Calculations on [CoCl₃(H₂O)₃]− in water (distorted octahedral, quartet) with B3LYP-D4/C-PCM with no outer waters yield a Co–Cl bond length of 2.420 Å and a d(Co–OH2) of 2.238 Å.